First-principles data

In5Pt3MgTe (Fmm2, orthorhombic), (111) slab | r2SCAN meta-GGA | r2SCAN molecular adsorption energy of CO2: -0.76 eV
Mg3Co6IrZnP6 (R-3m), (0001) surface | r2SCAN meta-GGA | r2SCAN molecular adsorption energy of CO2: -0.87 eV
Ga3In8Pd2Ni26MgN8 (Pm, monoclinic), (001) slab | r2SCAN meta-GGA | r2SCAN molecular adsorption energy of CO2: -0.08 eV
Bi2Na4S (I4/mmm, tetragonal), (101) slab | r2SCAN meta-GGA | r2SCAN molecular adsorption energy of CO2: -0.77 eV
AlZnPt2 (P4/mmm, tetragonal), (111) slab | r2SCAN meta-GGA | r2SCAN molecular adsorption energy of CO2: -0.25 eV
Ni3Bi2S2 (I213), (110) surface | r2SCAN meta-GGA | r2SCAN molecular adsorption energy of CO2: -0.40 eV
Pd3B (P6_322, hexagonal), (11-20) slab | r2SCAN meta-GGA | r2SCAN molecular adsorption energy of CO2: -0.22 eV
In3BiTe (P21/m), (10-1) surface | r2SCAN meta-GGA | r2SCAN molecular adsorption energy of CO2: -0.10 eV
AlCuPt2 (I4/mmm, tetragonal), (112) slab | r2SCAN meta-GGA | r2SCAN molecular adsorption energy of CO2: -0.40 eV